- La3Mg3Ni2Au [P-62m], (10-10) surface, no spin: r2SCAN meta-GGA work function 2.5 eV